trigonal CoMg2 (space group P-3m1, no. 164) was studied in r²SCAN (remark: doubtful: it includes the strain energy of another functional's geometry), where its energy of formation equals 0.2 eV per atom.